interstitial H near the interface of SiO2 on relaxed Si0.75Ge0.25(001), in Si0.75Ge0.25, 8.6 Å from interface 1, bonds to 2 Si in charge state +1, to 1 Si in charge state -1 by HISS (remark: one site in one model; a metastable level in HSE06; the same calculation in HSE06 missed its lab check) → ε(+1/0) − E_VBM, Si0.75Ge0.25 0.99 eV
B on Si's site with added H near the interface of pseudomorphic Si0.75Ge0.25 on Si(001), 3.4 Å from interface 1 on the Si side by HSE06 (remark: one site in one model; a metastable level; the passivant doesn't stay bonded at the defect; this method missed its lab check) → ε(-1/-2) − E_VBM, Si0.75Ge0.25 0.46 eV